Relaxed structures from a DFT study of Hf(NMe2)4 adsorbed on AlN(0001), with OH on three in four of the top Al atoms and H2O on the rest

They can include metastable forms and reference structures, such as a clean host or a free molecule. Learned potentials proposed many of the starting structures, and made any amorphous part.

A slab (Al48C8H48HfN52O12), relaxed in r2SCAN+rVV10 with the first 57 atoms held:
169
Lattice="10.7517 0 0 -5.3759 9.3113 0 0 0 35" pbc="T T F"
H 1.787 0.009 5.001
H -0.886 1.552 5
H 1.787 3.095 5.001
H 7.163 3.113 5
H 4.49 4.656 5.001
H 1.786 6.216 5.001
H 7.163 6.199 5.001
H -0.886 7.76 5.001
H 1.787 9.302 5.001
N 7.169 0.002 6.023
N 4.48 1.552 6.023
N 9.854 1.552 6.022
N 1.793 3.105 6.023
N 7.169 3.102 6.023
N -0.896 4.656 6.023
N 4.478 4.656 6.023
N -3.583 6.209 6.023
N 1.793 6.206 6.023
N -0.898 7.76 6.023
N 4.48 7.759 6.023
N -3.583 9.31 6.023
Al 3.62 0.064 6.588
Al 0.896 1.552 6.617
Al 6.199 1.552 6.587
Al 3.621 3.04 6.587
Al -1.756 3.167 6.588
Al 0.823 4.655 6.587
Al 6.272 4.655 6.618
Al -1.755 6.144 6.587
Al 3.62 6.271 6.587
Al 0.896 7.76 6.617
Al 6.199 7.759 6.587
Al 3.621 9.248 6.588
N 3.584 0 8.482
N 8.96 0 8.482
N 0.896 1.552 8.482
N 6.272 1.552 8.482
N -1.792 3.104 8.482
N 3.584 3.104 8.482
N 0.896 4.656 8.482
N 6.272 4.656 8.482
N -1.792 6.207 8.482
N 3.584 6.207 8.482
N -4.48 7.759 8.482
N 0.896 7.759 8.482
Al 1.792 0 9.071
Al 7.168 0 9.071
Al -0.896 1.552 9.071
Al 4.48 1.552 9.071
Al 1.792 3.104 9.071
Al 7.168 3.104 9.071
Al -0.896 4.656 9.071
Al 4.48 4.656 9.071
Al -3.584 6.207 9.071
Al 1.792 6.207 9.071
Al -0.896 7.759 9.071
Al 4.48 7.759 9.071
N 1.785 0.01 10.938
N 4.483 4.644 10.949
N 4.483 7.753 10.939
N 7.159 0 10.95
N 4.487 1.552 10.954
N 9.847 1.554 10.952
N 1.793 3.11 10.957
N 7.172 3.111 10.956
N -0.89 4.651 10.961
N -3.577 6.205 10.957
N 1.788 6.213 10.958
N -0.901 7.754 10.959
Al 3.574 0.008 11.548
Al 0.888 1.558 11.556
Al 6.279 1.562 11.579
Al -1.793 3.109 11.588
Al 3.587 3.095 11.579
Al 0.897 4.661 11.585
Al 6.27 4.656 11.576
Al -1.786 6.192 11.578
Al 3.593 6.199 11.556
Al -4.48 7.765 11.553
Al 0.892 7.765 11.569
Al 3.581 9.298 11.551
N 3.561 0.003 13.419
N 0.876 1.567 13.418
N 6.269 4.671 13.446
N 3.601 6.187 13.421
N -4.472 7.777 13.421
N 3.575 9.276 13.416
N 6.293 1.574 13.466
N -1.782 3.115 13.486
N 3.584 3.07 13.472
N 0.906 4.673 13.486
N -1.771 6.182 13.487
N 0.872 7.772 13.456
Al 1.771 0.023 14.043
Al 9.845 1.52 14.016
Al 1.787 3.094 14.044
Al 1.824 6.234 14.032
Al 7.155 6.226 14.029
Al -0.918 7.771 13.984
Al 7.175 0.01 14.056
Al 4.497 1.52 14.065
Al 7.177 3.137 14.109
Al -0.878 4.641 14.126
Al 4.484 4.638 14.073
Al 4.493 7.743 14.05
O 7.224 0.033 15.823
O 1.771 0.165 15.802
O 4.599 1.116 15.811
O 9.741 1.308 15.755
O 1.635 3.073 15.822
O 4.545 4.471 15.825
O -3.546 6.444 15.768
O 2.005 6.453 15.772
O 4.525 7.626 15.813
O -1.143 7.949 15.827
O 7.155 3.335 15.859
H 8.973 0.736 15.962
H 0.249 3.977 15.972
O -0.601 4.523 15.966
H 2.947 6.624 15.991
H -2.07 7.667 16.027
H -1.074 9.016 15.962
H 5.52 1.152 16.119
H 1.666 2.131 16.088
H 6.277 3.689 16.097
H 5.305 7.123 16.097
H 1.869 8.429 16.139
H -4.501 9.308 16.125
H 3.816 3.945 16.173
H 7.425 5.651 16.275
H -0.949 2.148 16.986
H 1.077 6.098 17.029
H 7.691 2.329 17.787
H 5.901 5.495 17.866
H -3.348 7.511 17.889
N -0.978 2.429 18.03
H 2.942 5.558 18.013
N 0.856 5.899 18.044
H 1.976 4.094 18.054
Hf -1.017 4.635 18.139
H 0.238 7.909 18.183
H 0.004 0.587 18.259
N -2.792 5.522 18.342
H 8.418 0.847 18.391
H 1.071 1.991 18.358
H 6.554 3.957 18.421
H -1.682 7.319 18.416
C 8.448 1.938 18.471
C 2.045 5.11 18.451
C 0.087 1.611 18.637
C 6.61 5.034 18.565
C -2.702 6.956 18.579
C 0.897 7.217 18.705
H 1.913 7.623 18.657
H 8.259 2.233 19.506
H 2.135 5.099 19.533
H 6.282 5.267 19.589
H -2.979 7.208 19.613
H -0.011 1.602 19.721
H 0.594 7.123 19.75
N -0.744 4.487 20.198
H 1.101 3.443 20.278
H -2.575 5.402 20.727
C 0.365 3.904 20.932
C -1.691 4.976 21.19
H 0.884 4.657 21.546
H 0.011 3.128 21.629
H -1.235 5.744 21.835
H -2.016 4.163 21.858

A slab (Al48C8H48HfN52O12), relaxed in r2SCAN+rVV10 with the first 57 atoms held:
169
Lattice="10.7517 0 0 -5.3759 9.3113 0 0 0 35" pbc="T T F"
H 1.787 0.009 5.001
H -0.886 1.552 5
H 1.787 3.095 5.001
H 7.163 3.113 5
H 4.49 4.656 5.001
H 1.786 6.216 5.001
H 7.163 6.199 5.001
H -0.886 7.76 5.001
H 1.787 9.302 5.001
N 7.169 0.002 6.023
N 4.48 1.552 6.023
N 9.854 1.552 6.022
N 1.793 3.105 6.023
N 7.169 3.102 6.023
N -0.896 4.656 6.023
N 4.478 4.656 6.023
N -3.583 6.209 6.023
N 1.793 6.206 6.023
N -0.898 7.76 6.023
N 4.48 7.759 6.023
N -3.583 9.31 6.023
Al 3.62 0.064 6.588
Al 0.896 1.552 6.617
Al 6.199 1.552 6.587
Al 3.621 3.04 6.587
Al -1.756 3.167 6.588
Al 0.823 4.655 6.587
Al 6.272 4.655 6.618
Al -1.755 6.144 6.587
Al 3.62 6.271 6.587
Al 0.896 7.76 6.617
Al 6.199 7.759 6.587
Al 3.621 9.248 6.588
N 3.584 0 8.482
N 8.96 0 8.482
N 0.896 1.552 8.482
N 6.272 1.552 8.482
N -1.792 3.104 8.482
N 3.584 3.104 8.482
N 0.896 4.656 8.482
N 6.272 4.656 8.482
N -1.792 6.207 8.482
N 3.584 6.207 8.482
N -4.48 7.759 8.482
N 0.896 7.759 8.482
Al 1.792 0 9.071
Al 7.168 0 9.071
Al -0.896 1.552 9.071
Al 4.48 1.552 9.071
Al 1.792 3.104 9.071
Al 7.168 3.104 9.071
Al -0.896 4.656 9.071
Al 4.48 4.656 9.071
Al -3.584 6.207 9.071
Al 1.792 6.207 9.071
Al -0.896 7.759 9.071
Al 4.48 7.759 9.071
N 1.782 0.007 10.937
N 4.487 1.556 10.947
N 9.843 1.553 10.944
N 7.165 3.106 10.948
N 7.171 6.2 10.94
N 1.795 3.108 10.956
N -0.884 4.649 10.952
N 4.476 4.658 10.959
N 1.788 6.213 10.966
N -0.883 7.759 10.965
N 4.477 7.757 10.953
N 1.788 9.3 10.964
Al 3.578 0.012 11.527
Al 0.877 1.563 11.544
Al -1.787 6.191 11.547
Al 6.273 7.753 11.537
Al 8.959 0 11.578
Al 6.278 1.551 11.577
Al 3.589 3.098 11.58
Al 8.955 3.108 11.575
Al 0.902 4.659 11.595
Al 6.271 4.653 11.564
Al 3.578 6.211 11.583
Al 0.909 7.755 11.611
N 3.553 0.01 13.395
N 0.861 1.558 13.402
N 6.271 4.667 13.432
N -1.784 6.189 13.418
N -4.46 7.754 13.407
N 6.283 1.55 13.453
N 3.599 3.083 13.472
N 8.947 3.12 13.452
N 0.915 4.657 13.492
N 3.578 6.22 13.472
N 0.89 7.747 13.543
N 3.588 9.306 13.457
Al 1.762 0.015 13.937
Al -0.938 7.757 13.94
Al 4.491 4.659 14.039
Al -3.577 6.205 14.021
Al 4.502 7.773 14.047
Al 7.184 0.012 14.122
Al 4.496 1.515 14.069
Al 9.828 1.566 14.069
Al 1.79 3.074 14.054
Al 7.156 3.121 14.076
Al -0.895 4.647 14.096
Al 1.81 6.19 14.155
O -1.277 7.827 15.735
O 1.611 0.19 15.778
O 4.567 1.033 15.781
O 9.664 1.58 15.823
O 1.735 2.659 15.754
O 6.946 3.323 15.814
O -0.945 4.598 15.842
O 4.447 4.771 15.794
O -3.496 6.386 15.796
O 4.795 7.872 15.791
O 7.277 0.048 15.875
H 1.625 1.249 15.944
H 2.96 5.536 15.986
O 2.07 5.982 15.956
H 5.443 7.183 16.027
H -2.144 7.369 15.971
H -1.231 8.828 15.965
H -4.651 9.132 16.028
H 8.098 0.502 16.137
H 5.465 1.089 16.144
H -0.842 2.442 16.189
H 5.109 4.194 16.205
H 7.431 5.517 16.192
H 7.566 2.819 16.35
H -0.62 5.337 16.371
H 1.936 3.254 16.513
H 3.585 7.661 17.12
H 0.654 8.373 17.619
H 3.423 2.201 17.688
H 4.839 5.853 17.979
H -1.049 8.42 18.011
N 3.42 7.414 18.114
H 0.845 2.178 18.197
H 4.268 3.666 18.167
N 2.168 3.836 18.193
Hf 1.76 5.856 18.222
H -2.249 6.45 18.25
N -0.148 6.527 18.296
C -0.094 7.99 18.324
C 3.385 3.059 18.371
H 5.527 7.436 18.353
H 2.389 9.221 18.447
C 4.68 6.771 18.548
H 0.098 3.712 18.589
C 1.015 3.126 18.728
H -1.466 4.944 18.725
H 4.133 9.305 18.731
C -1.405 6.029 18.814
C 3.241 8.68 18.849
H 0.113 8.393 19.327
H 3.464 2.679 19.4
H 4.633 6.555 19.613
H 1.123 2.915 19.801
H -1.552 6.294 19.871
H 3.079 8.465 19.905
H 3.646 4.628 20.344
N 1.96 5.9 20.293
H 0.317 7.126 20.784
C 2.989 5.178 21.015
C 1.155 6.62 21.256
H 3.619 5.854 21.619
H 2.551 4.454 21.72
H 1.74 7.376 21.808
H 0.742 5.936 22.015

The free adsorbate (C8H24HfN4), relaxed in r2SCAN+rVV10:
37
C8H24HfN4
Hf -0.013 -0.003 -0.013
C -2.81 0.502 -1.432
N -1.691 0.96 -0.643
C -1.799 2.365 -0.303
H -3.764 0.624 -0.897
H -2.897 1.059 -2.377
H -2.695 -0.556 -1.679
H -1.861 3 -1.2
H -0.923 2.696 0.267
H -2.688 2.574 0.31
C 1.021 -2.386 -1.851
N 0.099 -1.832 -0.889
C -0.876 -2.805 -0.438
H 0.501 -2.751 -2.75
H 1.745 -1.631 -2.163
H 1.58 -3.239 -1.436
H -0.399 -3.679 0.031
H -1.501 -3.174 -1.264
H -1.549 -2.364 0.309
C 1.674 1.73 -1.839
N 1.631 1.069 -0.55
C 2.813 1.343 0.235
H 0.762 1.527 -2.41
H 2.527 1.388 -2.444
H 1.765 2.822 -1.737
H 2.754 0.846 1.205
H 3.726 0.994 -0.27
H 2.939 2.421 0.419
C 0.812 -1.231 2.632
N -0.026 -0.225 2.013
C -0.832 0.477 2.986
H 1.395 -1.769 1.878
H 1.523 -0.787 3.346
H 0.219 -1.976 3.185
H -1.466 1.221 2.499
H -1.491 -0.208 3.541
H -0.21 0.998 3.729

A slab (Al48H24N48O12), relaxed in r2SCAN+rVV10 with the first 57 atoms held:
132
Lattice="10.7517 0 0 -5.3759 9.3113 0 0 0 28" pbc="T T F"
H 1.787 0.009 5.001
H -0.886 1.552 5
H 1.787 3.095 5.001
H 7.163 3.113 5
H 4.49 4.656 5.001
H 1.786 6.216 5.001
H 7.163 6.199 5.001
H -0.886 7.76 5.001
H 1.787 9.302 5.001
N 7.169 0.002 6.023
N 4.48 1.552 6.023
N 9.854 1.552 6.022
N 1.793 3.105 6.023
N 7.169 3.102 6.023
N -0.896 4.656 6.023
N 4.478 4.656 6.023
N -3.583 6.209 6.023
N 1.793 6.206 6.023
N -0.898 7.76 6.023
N 4.48 7.759 6.023
N -3.583 9.31 6.023
Al 3.62 0.064 6.588
Al 0.896 1.552 6.617
Al 6.199 1.552 6.587
Al 3.621 3.04 6.587
Al -1.756 3.167 6.588
Al 0.823 4.655 6.587
Al 6.272 4.655 6.618
Al -1.755 6.144 6.587
Al 3.62 6.271 6.587
Al 0.896 7.76 6.617
Al 6.199 7.759 6.587
Al 3.621 9.248 6.588
N 3.584 0 8.482
N 8.96 0 8.482
N 0.896 1.552 8.482
N 6.272 1.552 8.482
N -1.792 3.104 8.482
N 3.584 3.104 8.482
N 0.896 4.656 8.482
N 6.272 4.656 8.482
N -1.792 6.207 8.482
N 3.584 6.207 8.482
N -4.48 7.759 8.482
N 0.896 7.759 8.482
Al 1.792 0 9.071
Al 7.168 0 9.071
Al -0.896 1.552 9.071
Al 4.48 1.552 9.071
Al 1.792 3.104 9.071
Al 7.168 3.104 9.071
Al -0.896 4.656 9.071
Al 4.48 4.656 9.071
Al -3.584 6.207 9.071
Al 1.792 6.207 9.071
Al -0.896 7.759 9.071
Al 4.48 7.759 9.071
N 1.779 0.012 10.948
N -0.889 4.649 10.947
N -3.579 6.2 10.944
N -0.898 1.555 10.956
N 4.484 1.551 10.954
N 1.798 3.1 10.957
N 7.162 3.109 10.951
N 4.478 4.65 10.956
N 1.787 6.216 10.952
N -0.895 7.764 10.953
N 4.482 7.752 10.953
N 1.795 9.307 10.956
Al -4.469 7.753 11.549
Al 3.571 0.009 11.555
Al 0.889 1.564 11.581
Al 6.275 1.553 11.573
Al 3.589 3.095 11.592
Al 8.952 3.111 11.568
Al 0.902 4.656 11.571
Al 6.268 4.659 11.576
Al -1.784 6.198 11.551
Al 3.578 6.199 11.563
Al 0.893 7.763 11.578
Al 3.589 9.306 11.557
N 3.54 0.003 13.428
N 0.915 4.662 13.44
N 6.262 4.675 13.45
N -1.768 6.193 13.423
N 3.575 6.203 13.447
N -4.464 7.742 13.422
N 3.606 9.289 13.447
N 6.289 1.545 13.451
N 0.865 1.577 13.471
N 3.603 3.078 13.487
N 8.944 3.111 13.45
N 0.873 7.774 13.47
Al 1.749 0.006 14.047
Al 9.822 1.562 14.022
Al 4.501 7.729 13.975
Al -0.929 7.763 13.984
Al 4.495 1.508 14.081
Al 1.803 3.119 14.095
Al 7.145 3.122 14.078
Al -0.875 4.644 14.061
Al 4.479 4.65 14.077
Al -3.556 6.2 14.051
Al 1.781 6.215 14.08
Al 1.796 9.308 14.063
O 7.403 0.008 15.823
O 4.546 1.096 15.794
O 9.386 1.517 15.826
O 1.899 3.138 15.841
O 7.094 3.158 15.822
O -0.838 4.503 15.808
O 4.511 4.769 15.838
O -3.373 6.322 15.806
O 1.722 6.421 15.817
O 4.738 7.601 15.823
O -1.205 7.824 15.808
O -3.939 9.188 15.777
H 8.571 0.841 15.991
H -2.088 7.378 16.028
H 4.782 6.665 16.133
H 5.587 8.102 16.061
H -1.177 8.801 16.065
H 9.103 2.383 16.181
H 6.374 3.683 16.195
H -3.026 5.508 16.197
H 2.022 8.428 16.211
H 1.549 0.68 16.299
H 5.34 1.364 16.27
H 1.078 3.414 16.265
H 3.855 4.202 16.269
H -0.31 5.174 16.256
H 2.232 5.798 16.341
